Calculated properties

When GeSiCSn (#156) is calculated with vdW-DF-C09 (remark: doubtful: it includes the strain energy of another functional's geometry), the E_f is 0.44 eV per atom. When ZnRhP2 (#160) is calculated with GGA-PBEsol, the E_f is -0.13 eV per atom. We ran PW91 on CSiO4 (#216) (remark: doubtful: it includes the strain energy of another functional's geometry) and found that its E_f is -1.66 eV per atom. We ran GGA-PBE on Y2Ge2Te5 (#164) (remark: doubtful: it includes the strain energy of another functional's geometry) and found that its E_f is -0.78 eV per atom.